Calculated properties

Q: What does r²SCAN give for monoclinic ZrTiSb2 in P21?
A: The density of electronic states g(E) within roughly 0.4 eV on either side of the Fermi level is 0.518 states/eV per atom.

Task: estimate the AM05 result for W_Mo in tetragonal Nb2MoSi2 in P4/mbm (1-in-6 replacement) (remark: doubtful: it includes the strain energy of another functional's geometry).
Answer: substitution energy E_sub 0.31 eV

Q: What does PBEsol give for monoclinic Sr2WO5 in C2?
A: The static dielectric constant κ is 8.4.

Q: What does r2SCAN+rVV10 give for Ba2SrSn2Sb4 in C2/m?
A: The E_form is -0.80 eV per atom.